Calculated properties

Within GGA-PBEsol, Au2PbP2 (Cmcm) is found to have a longest center-to-vertex distance in the Pb coordination polyhedron of 3.245 Å. Within PET-OMat-S (machine-learned potential), ScInN2 (P4/mmm) (+3.6% uniaxial strain along [110]) (remark: without LO-TO splitting) is found to have a highest-frequency Γ mode without LO–TO splitting of 521 1/cm.